Computed values

r²SCAN run on antiperovskite Y3InC (remark: without LO-TO splitting) finished: highest-frequency Γ mode without LO–TO splitting = 346 1/cm
Tersoff (force field) run on GeSi13 (No. 160) (remark: without LO-TO splitting) finished: highest-frequency Γ mode without LO–TO splitting = 533 1/cm
LDA run on NaTl-type LiCd (remark: without LO-TO splitting) finished: highest-frequency Γ mode without LO–TO splitting = 375 1/cm
MACE-MPA-0+D3(BJ) (machine-learned potential) run on TlInP2 (No. 160), +1% biaxial strain in the (11-20) plane (remark: without LO-TO splitting) finished: highest-frequency Γ mode without LO–TO splitting = 317 1/cm
SevenNet-l3i5 (machine-learned potential) run on Rb2TaNbO6 (Pmm2) (remark: without LO-TO splitting) finished: highest-frequency Γ mode without LO–TO splitting = 857 1/cm
MACE-MPA-0 (machine-learned potential) run on HfZrGeO6 (No. 156) (remark: without LO-TO splitting) finished: highest-frequency Γ mode without LO–TO splitting = 584 1/cm
RPBE run on cubic RbPbI3 (Pm-3m) (remark: without LO-TO splitting) finished: highest-frequency Γ mode without LO–TO splitting = 48 1/cm
r²SCAN run on InAlO3 (R3c), on the lattice of InGaO3 (remark: without LO-TO splitting) finished: highest-frequency Γ mode without LO–TO splitting = 628 1/cm